| Formula | Symmetry | System | Method | Result |
|---|---|---|---|---|
| AlBP2 | No. 156 | +2% biaxial strain in (0001), no Poisson relaxation | r²SCAN | directional harmonic mean hole mass ⟨1/mh*⟩⁻¹ 0.415 m₀; total energy per atom referenced to zero strain 9.719 meV/atom; half-trace of the in-plane stress tensor (compression negative) 4.768 GPa |
| Hf3RuN4 | No. 166 | - | PBE | near-Fermi-level density of states (DOS, window half-width ≈ 0.2 eV) 0.238 states/eV per atom |